{"formula": "HfSnS2Se2", "sg": "P2/m", "case": "atomically thin sheet, 2-layer slab", "xc": "DFT-LDA", "remark": "doubtful", "density of states within about 0.2 eV of the Fermi level [states/eV per atom]": 0.184}
{"formula": "Li2PtSb(110)", "sg": "F-43m", "case": "4.5 Å thick", "xc": "GGA-PBEsol", "density of states within about 0.2 eV of the Fermi level [states/eV per atom]": 0.410}
{"formula": "Ca2CuO2Cl2(100)", "sg": "I4/mmm", "case": "7.7 Å thick", "xc": "r²SCAN", "density of states within about 0.2 eV of the Fermi level [states/eV per atom]": 0.258}
{"formula": "AuCoAs2", "sg": "P-3m1", "xc": "GGA-PBEsol", "density of states within about 0.2 eV of the Fermi level [states/eV per atom]": 0.727, "mean Fermi velocity [10⁵ m/s]": 3.961}
{"formula": "ZrB2", "case": "(11-20) surface slab, approximately 8 Å thick", "xc": "GGA-PBEsol", "density of states within about 0.2 eV of the Fermi level [states/eV per atom]": 0.439}
{"formula": "CrB-type CaSi", "xc": "GGA-PBEsol", "density of states within about 0.2 eV of the Fermi level [states/eV per atom]": 0.464}
{"formula": "TiIrO4", "sg": "Cmmm", "case": "(010) surface, 12.9 Å film", "xc": "GGA-PBEsol", "density of states within about 0.2 eV of the Fermi level [states/eV per atom]": 0.476}
{"formula": "TaW2C3(11-20)", "sg": "P-6m2", "case": "7.3 Å thick", "xc": "GGA-PBEsol", "density of states within about 0.2 eV of the Fermi level [states/eV per atom]": 0.562}
{"formula": "NbS", "sg": "P-6m2", "xc": "optB88-vdW", "density of states within about 0.2 eV of the Fermi level [states/eV per atom]": 0.648, "mean Fermi velocity [10⁵ m/s]": 5.430}
{"formula": "Fe4Co", "case": "(100) surface slab, slab thickness ca. 11 Å, Miller indices {211} in the underlying cubic lattice, Mn substitution at the outermost Fe positions", "xc": "GGA-PBE", "density of states within about 0.2 eV of the Fermi level [states/eV per atom]": 0.979, "spin polarisation near the Fermi level [%]": 8.66, "largest spin moment on one atom [μB]": 3.292}
{"formula": "rock-salt LaTe", "xc": "GGA-PBEsol", "density of states within about 0.2 eV of the Fermi level [states/eV per atom]": 0.672, "mean Fermi velocity [10⁵ m/s]": 6.647}
{"formula": "WC-type NbN(11-20)", "case": "8.9 Å thick", "xc": "WC", "density of states within about 0.2 eV of the Fermi level [states/eV per atom]": 0.554}
{"formula": "tetragonal BaNi2As2", "sg": "I4/mmm", "xc": "WC", "density of states within about 0.2 eV of the Fermi level [states/eV per atom]": 0.763}
{"formula": "ScAu2In", "case": "(110) film, about 7 Å thick, with Li for the outermost Au", "xc": "r²SCAN", "remark": "doubtful", "density of states within about 0.2 eV of the Fermi level [states/eV per atom]": 0.755}
{"formula": "Nb", "xc": "r²SCAN", "density of states within about 0.2 eV of the Fermi level [states/eV per atom]": 1.397, "mean Fermi velocity [10⁵ m/s]": 6.051}
{"formula": "RuMo(11-20)", "sg": "R-3m", "case": "5.5 Å thick", "xc": "GGA-PBE", "density of states within about 0.2 eV of the Fermi level [states/eV per atom]": 1.334}
{"formula": "ZnPb", "sg": "Pm-3m", "xc": "RPBE", "density of states within about 0.2 eV of the Fermi level [states/eV per atom]": 0.478, "mean Fermi velocity [10⁵ m/s]": 12.06}
{"formula": "Ta2NbCN2", "sg": "Amm2", "xc": "r2SCAN+rVV10", "density of states within about 0.2 eV of the Fermi level [states/eV per atom]": 0.215}
{"formula": "Ru3Co4", "sg": "C2/m", "case": "(100) surface, 8.2 Å film", "xc": "GGA-PBE", "density of states within about 0.2 eV of the Fermi level [states/eV per atom]": 1.649}
{"formula": "TaSi2(101)", "sg": "I4/mmm", "case": "9.1 Å thick", "xc": "GGA-PBE", "density of states within about 0.2 eV of the Fermi level [states/eV per atom]": 0.512}
{"formula": "delta′-LiAl3", "sg": "Pm-3m", "case": "(111) surface, 16.3 Å film", "xc": "r²SCAN", "remark": "doubtful", "density of states within about 0.2 eV of the Fermi level [states/eV per atom]": 0.381}
{"formula": "ordered ZnSnSe1.5Te1.5", "sg": "Cm", "xc": "PBE+D3(BJ)", "density of states within about 0.2 eV of the Fermi level [states/eV per atom]": 0.359}
{"formula": "ordered Hg0.5Zn0.5Se0.5Te0.5", "sg": "R3m", "xc": "DFT-LDA", "remark": "doubtful", "density of states within about 0.2 eV of the Fermi level [states/eV per atom]": 0.035}
{"formula": "NbWC(11-20)", "sg": "P3m1", "case": "6.2 Å thick", "xc": "DFT-LDA", "density of states within about 0.2 eV of the Fermi level [states/eV per atom]": 0.833}